DFT results

formula  space group  system  theory  remark  result
CdZn3S3Se  Cm  (010) surface, 3.9 Å film  DFT (LDA)  doubtful: it includes the strain energy of another functional's geometry  E_surf 0.52 J m-2
Cu3Ag7  Amm2  -  DFT-PBEsol  -  bulk modulus B 129 GPa
PtSnS3Te  Cm  -  r²SCAN+D3(BJ)  -  DOS near E_F (about ±0.4 eV) 0.127 states/eV per atom
cadmium metastannate  R3c  (11-20) surface plane, 5.5 Å thick  DFT-PBEsol  -  E_surf 1.05 J m-2
In4SeS3  P1  -  rev-vdW-DF2  -  V/N 24.5 Å^3/atom
YBa2B2O6Cl  P2_1/m  point defect V_O⁰ (site 3 of 4), vs. pure elements, 48 atoms/cell  r²SCAN+D3(BJ)-ATM  -  E_form 6.70 eV
In3Pt2Ca3  P-62m  -  DFT-HSE06  doubtful: it includes the strain energy of another functional's geometry  formation energy from the elements -0.71 eV per atom
AuAg12Sn6  R-3  neutral Ag interstitial, 38-atom cell  HISS  -  DOS near E_F (about ±0.4 eV) 0.225 states/eV per atom